r2SCAN predicts that BaZn2B3As2N3 (space group P321) has a density of 4.42 g/cm³, an energy above competing phases of 105 meV/atom and a cohesive energy of 5.00 eV/atom.
r2SCAN gives Ca3Co4Si4 (space group I-43m) a density of 4.37 g/cm³, an energy above competing phases of 8 meV/atom, a cohesive energy of 4.49 eV/atom and a states at Fermi level of 0.64 per eV per atom.
r2SCAN predicts that a (121) slab of Ir4Zn (space group I4/m) has a surface energy of 2.17 J/m2.
HSE06+D3 gives RuMo17S36 (space group Amm2) a calculated band gap of 1.11 eV.
r2SCAN+rVV10 predicts that Sc2Ge2S5 (space group P-3m1) has a bulk modulus of 46 GPa.
r2SCAN+rVV10 gives a (110) slab of CdIn2GeP4 (space group I-4) (remark: may be polar) a surface energy of 0.89 J/m2.
HSE06 gives ordered W0.5Mo0.5O3 (space group P2_1/m) a calculated least direct gap of 3.62 eV and a calculated band gap with spin-orbit coupling of 2.64 eV.
r2SCAN+rVV10 gives BaMgTe2 (space group Fdd2) a volume of 37.4 Å³/atom.
r2SCAN gives a (111) slab of wolframite-type gallium orthotantalate (space group P2/c) a surface energy of 1.04 J/m2.
r2SCAN+U+rVV10 gives Ni2SnO4 (space group Fd-3m) a volume of 11.1 Å³/atom.
r2SCAN+rVV10 predicts that CrMoAs22Te12Se24 (space group P1) has a volume of 25.8 Å³/atom.
LDA gives Pd5PbBi (space group Cm) a calculated band gap of 0.00 eV.